Relaxed structures from a DFT study of Ca on Al's site next to Si on Al's site in Al2O3 (R-3c)

They can include metastable forms, forms that only their symmetry keeps from distorting, and reference structures, such as a clean host or a free molecule. Many lattices were held, and may come from another functional. Learned potentials proposed many of the starting structures, and made any amorphous part.

A supercell with the defect (74 Al, 1 Ca, 114 O and 1 Si atoms, charge +1, net moment 1 μB), relaxed in HSE06:
190
Lattice="4.7596 10.9917 -4.3321 7.1393 -9.6178 -4.3321 -11.8989 -1.374 -4.3321" pbc="T T T"
Al 0.01 0.008 -11.075
Al -0.005 -2.75 -10.592
Al -2.331 1.44 -10.644
Al 2.388 1.386 -10.585
O 1.646 -2.863 -9.751
O 4.023 -1.235 -9.759
O -3.236 0.01 -9.844
O 1.461 0.007 -9.751
O 6.212 -0.019 -9.774
O -0.72 1.271 -9.757
O 1.645 2.869 -9.77
O -3.117 -5.375 -9.729
O -0.93 -4.114 -9.729
O -3.12 -2.842 -9.738
O -0.739 -1.255 -9.746
O 4.064 1.351 -9.707
O -3.048 2.887 -9.742
O -0.899 4.136 -9.743
O -3.108 5.385 -9.744
Al -4.768 -5.496 -8.906
Al 0.002 -5.495 -8.908
Al 2.37 -1.377 -8.905
Al 7.14 -1.379 -8.916
Al 0.011 2.749 -8.905
Al -2.381 6.868 -8.902
Al -2.341 -1.426 -8.85
Al -4.651 2.811 -8.848
Si 4.758 2.752 -8.795
Al -4.757 -8.239 -8.436
Al -2.382 -4.148 -8.41
Al 2.378 -4.118 -8.427
Al 0.004 0.004 -8.423
Al 4.756 -0.018 -8.441
Al 9.534 -0.003 -8.44
Al -2.331 4.139 -8.419
Al 2.372 4.119 -8.43
Al -4.751 8.249 -8.411
Al -4.771 -0.037 -8.304
O 5.535 1.488 -7.705
O -6.216 2.705 -7.666
O 3.312 2.716 -7.689
O 5.475 4.029 -7.699
O -3.835 -9.611 -7.589
O -1.651 -8.353 -7.586
O -6.408 -8.333 -7.597
O -4.035 -6.756 -7.59
O 0.728 -6.763 -7.591
O -6.213 -5.491 -7.58
O -1.452 -5.521 -7.564
O 3.301 -5.491 -7.596
O -4.03 -4.235 -7.573
O 0.726 -4.244 -7.59
O 5.481 -4.231 -7.581
O -1.658 -2.655 -7.568
O -6.414 -2.639 -7.588
O 3.102 -2.64 -7.589
O 7.856 -2.627 -7.571
O -3.829 -1.385 -7.581
O 0.908 -1.388 -7.595
O 5.676 -1.366 -7.577
O 10.442 -1.362 -7.569
O -6.445 -0.085 -7.626
O -1.656 -0.122 -7.582
O 3.101 -0.128 -7.601
O 7.881 -0.127 -7.604
O 0.733 1.487 -7.591
O 10.251 1.496 -7.589
O -1.445 2.75 -7.575
O 8.075 2.76 -7.623
O -4.005 4.012 -7.572
O 0.736 4.013 -7.58
O -6.408 5.605 -7.583
O -1.644 5.616 -7.578
O 3.095 5.618 -7.602
O -3.836 6.87 -7.572
O 0.918 6.87 -7.586
O -6.407 8.136 -7.576
O -1.651 8.129 -7.591
O -4.021 9.744 -7.56
O -3.999 1.474 -7.517
Al -2.397 -6.888 -6.754
Al 2.373 -6.847 -6.766
Al 7.174 1.344 -6.849
Al 4.729 5.508 -6.758
Al -2.362 9.609 -6.757
Al -7.133 -6.845 -6.738
Al -4.771 -2.766 -6.727
Al 0.002 -2.763 -6.735
Al 4.745 -2.753 -6.739
Al 9.507 -2.728 -6.725
Al -7.162 1.385 -6.73
Al -2.351 1.375 -6.713
Al 2.384 1.35 -6.748
Al -4.761 5.498 -6.736
Al 0.004 5.504 -6.732
Al 2.357 -9.619 -6.259
Al -4.745 -5.496 -6.257
Al 0.006 -5.512 -6.255
Al 4.758 -5.499 -6.264
Al 2.357 -1.376 -6.254
Al 7.123 -1.377 -6.254
Al 0.012 2.749 -6.257
Al -9.525 2.768 -6.259
Al -2.387 6.874 -6.257
Al 2.385 6.881 -6.252
Al 7.134 6.856 -6.264
Al -7.172 -1.386 -6.246
Al -2.38 -1.381 -6.223
Al -4.743 2.731 -6.23
Ca 4.843 2.743 -5.887
O 4.011 -9.725 -5.423
O 1.553 -8.15 -5.384
O 6.408 -8.126 -5.42
O -0.858 -6.944 -5.377
O 3.813 -6.884 -5.439
O -3.079 -5.621 -5.427
O 1.667 -5.603 -5.446
O 6.407 -5.606 -5.419
O -5.488 -4.013 -5.417
O -0.728 -4.03 -5.417
O 4.029 -4.031 -5.415
O -8.063 -2.754 -5.394
O -3.313 -2.753 -5.416
O 1.447 -2.759 -5.418
O 6.211 -2.747 -5.411
O -10.253 -1.49 -5.397
O -5.499 -1.479 -5.439
O -0.745 -1.507 -5.408
O 4.013 -1.541 -5.413
O -7.874 0.115 -5.419
O -3.11 0.106 -5.399
O 1.558 0.067 -5.43
O 6.4 0.143 -5.432
O 3.675 1.12 -5.377
O -10.438 1.381 -5.427
O -5.69 1.368 -5.422
O -0.929 1.377 -5.413
O -7.866 2.638 -5.427
O -3.106 2.637 -5.392
O 1.67 2.64 -5.439
O 6.901 2.553 -5.36
O -5.494 4.22 -5.435
O -0.73 4.234 -5.415
O 3.884 4.499 -5.386
O 6.225 5.44 -5.445
O -3.307 5.499 -5.418
O 1.419 5.532 -5.407
O -0.75 6.767 -5.41
O 4.047 6.853 -5.434
O 6.42 8.348 -5.408
O 1.649 8.364 -5.421
O 3.828 9.642 -5.409
Al 4.756 -8.245 -4.604
Al -2.379 -4.124 -4.57
Al 2.376 -4.121 -4.58
Al 4.726 -0.08 -4.564
Al -9.527 0.004 -4.575
Al -4.767 -0.008 -4.571
Al -0.033 -0.016 -4.57
Al -2.378 4.129 -4.574
Al 2.327 4.157 -4.564
Al 4.768 8.276 -4.576
Al 2.388 -6.849 -4.122
Al -4.759 -2.755 -4.089
Al -0.004 -2.754 -4.086
Al 4.748 -2.773 -4.093
Al 2.354 1.321 -4.092
Al -7.145 1.372 -4.091
Al -2.391 1.381 -4.076
Al -0.018 5.512 -4.089
Al 4.716 5.537 -4.101
O 3.113 -5.389 -3.254
O 0.923 -4.132 -3.256
O -1.662 -2.854 -3.26
O -4.043 -1.261 -3.258
O -6.224 -0.002 -3.257
O 3.117 2.858 -3.291
O 0.913 4.13 -3.251
O 3.103 -2.874 -3.244
O 0.713 -1.273 -3.232
O -1.47 0.004 -3.248
O 3.286 -0.036 -3.199
O -4.055 1.265 -3.235
O 0.718 1.259 -3.246
O -1.655 2.862 -3.243
O 3.089 5.41 -3.2
Al -2.391 -1.372 -2.415
Al 2.363 -1.398 -2.389
Al -0.001 2.75 -2.412
Al 0.001 0.003 -1.925
